{"formula": "cubic La2O3", "sg": "No. 206", "case": "substitutional zirconium on the lanthanum site, at the 8a Wyckoff position with 6 O nearest neighbours, average distance 2.45 Å", "xc": "HSE06", "remark": "this charge state isn't settled", "nearest-neighbor Zr-O distance (charge state +1) [Å]": 2.16, "Zr dopant offset from the lattice site at q = +1 [Å]": 0.00, "nearest-neighbor Zr-O distance (charge state -1) [Å]": 2.12, "Zr dopant offset from the lattice site at q = -1 [Å]": 0.37}